Calculated properties

With rev-vdW-DF2, we obtain for TiBr4 adsorbed on bare NiAl(110) (coverage 1.08 per nm², intact) a shortest Ti(adsorbate)-Ni(surface) bond length of 2.28 Å.

Calculations on TiCl4 on clean Ni(100) (coverage 1.04 per nm², intact) with r2SCAN+rVV10 yield a shortest Ti(adsorbate)-Ni(surface) bond length of 2.04 Å, a shortest Cl(adsorbate)-Ni(surface) bond length of 2.34 Å and a largest Δr(Ti–Cl) upon adsorption of 0.289 Å.